Computed values

SCAN gives rhombohedral Na2CaPbBr6 (R3, no. 146) (remark: doubtful: it includes the strain energy of another functional's geometry) an enthalpy of formation of -1.80 eV atom⁻¹.

MS2 predicts that tetragonal NbAu (P4/nmm, no. 129) has an enthalpy of formation of -0.14 eV atom⁻¹.

Experimentally, Cu2In (η, P63/mmc) has a formation enthalpy of -24 kJ/mol, or -0.0829 eV/atom. GGA-PBEsol gives Cu2In (C2/c) an enthalpy of formation of 0.05 eV atom⁻¹.

DFT-LDA gives rhombohedral Li4CdN2 (R-3m, no. 166) an enthalpy of formation of -0.61 eV atom⁻¹.